According to DFT (LDA), trigonal Sc2Ge4InGaTe10 (space group P3m1) (remark: doubtful: it includes the strain energy of another functional's geometry) has a mixing energy relative to ScGe2InTe5 and ScGe2GaTe5 in the P3m1 structure of 1.363 meV per atom.